Computed values

crystal & symmetry & case & theory & calculated energy band gap [eV] \\
\hline
HgSnPb$_3$S$_5$ & R3m & - & evGW0@r2SCAN & 0.7 \\
Rb$_2$Se$_5$ & C2/m & lattice parameters set to K$_2$Se$_5$ values & HSE06 & 1.7 \\